Simulation summary

[r2SCAN meta-GGA] Ag6MgZn6 (space group R-3), (11-20) facet: vacuum work function = 4.47 eV
[r2SCAN+rVV10] GeS2Sc3 (space group Immm), (1 0 3) facet: vacuum work function = 3.46 eV
[r2SCAN meta-GGA] TiP (space group P63/mmc), (10-12) surface: vacuum work function = 3.35 eV
[r2SCAN meta-GGA] Ge3Sc5 (space group P6_3/mcm), (10-12) facet: vacuum work function = 3.72 eV
[r2SCAN meta-GGA] BRuTa (space group Pmma), (0 0 1) facet: vacuum work function = 4.86 eV
[r2SCAN+rVV10] Ga3Ti2Zr3 (space group P6_3/mcm), (11-22) facet: vacuum work function = 3.87 eV
[r2SCAN meta-GGA] Ag5Mg2Sn (space group Pbam), (0 1 0) facet: vacuum work function = 4.26 eV
[r2SCAN meta-GGA] GeTh (space group Pnma), (2 1 0) facet: vacuum work function = 3.50 eV
[r2SCAN+rVV10] PaScTc2 (space group Fm-3m), (2 1 0) facet: vacuum work function = 3.48 eV
[r2SCAN meta-GGA] U2Al (space group P6/mmm), (10-11) surface: vacuum work function = 3.43 eV
[r2SCAN meta-GGA] AlNi2Sc (space group Fm-3m), (3 3 1) facet, no spin: vacuum work function = 3.65 eV
[r2SCAN meta-GGA] AlCoNi2Si5 (space group C2/c), (1 0 -2) facet, no spin: vacuum work function = 4.88 eV
[r2SCAN meta-GGA] Si4TaZr5 (space group P4/m), (2 1 1) facet: vacuum work function = 3.83 eV
[r2SCAN meta-GGA] PRhZr (space group Pnma), (1 1 2) facet: vacuum work function = 4.05 eV
[r2SCAN meta-GGA] ordered Hf0.25Zr0.75 (space group P6_3/mmc), (30-31) facet: vacuum work function = 3.76 eV
[r2SCAN meta-GGA] BCoFe (space group Fmmm), (0 2 1) facet: vacuum work function = 4.58 eV
[r2SCAN meta-GGA] SnGe (space group F-43m), (110) surface: vacuum work function = 4.62 eV
[r2SCAN meta-GGA] Hf2CdN (space group P63/mmc), (10-10) surface: vacuum work function = 3.96 eV
[r2SCAN meta-GGA] Rh2P (space group Fm-3m), (100) surface: vacuum work function = 4.94 eV
[r2SCAN meta-GGA] Hg (space group R-3m), (10-11) surface: vacuum work function = 4.09 eV [experiment: Hg (solid, R-3m): work function 4.49 eV]
[DFT (PBEsol)] OZr4 (space group R-3), (11-26) facet: vacuum work function = 3.75 eV
[r2SCAN meta-GGA] Ba6Ga2O (space group P2_1/c), (0 1 0) facet: vacuum work function = 2.11 eV
[r2SCAN+rVV10] Zr3N2 (space group R-3c), (11-23) surface: vacuum work function = 3.70 eV
[r2SCAN meta-GGA] Ti6Ga2N (space group P-3m1), (0001) surface: vacuum work function = 4.20 eV
[r2SCAN meta-GGA] AlFe3Si2 (space group P-3m1), (01-12) facet, no spin: vacuum work function = 4.83 eV
[r2SCAN meta-GGA] Si6TcTi2 (space group C222), (1 3 0) facet: vacuum work function = 4.16 eV
[r2SCAN+rVV10] B4Yb (space group P4/mbm), (2 0 1) facet: vacuum work function = 3.48 eV
[r2SCAN meta-GGA] As3NaRh4 (space group P4/mmm), (0 0 1) facet: vacuum work function = 2.73 eV
[r2SCAN+rVV10] TlPb2Se3 (space group Immm), (105) surface: vacuum work function = 4.85 eV
[r2SCAN meta-GGA] Cr2Ir (space group Fd-3m), (211) surface, no spin: vacuum work function = 4.32 eV
[r2SCAN+rVV10] Nb3S2 (space group I4/mmm), (0 0 1) facet: vacuum work function = 4.16 eV
[r2SCAN meta-GGA] B2CoMo (space group Pnma), (1 0 2) facet, no spin: vacuum work function = 4.00 eV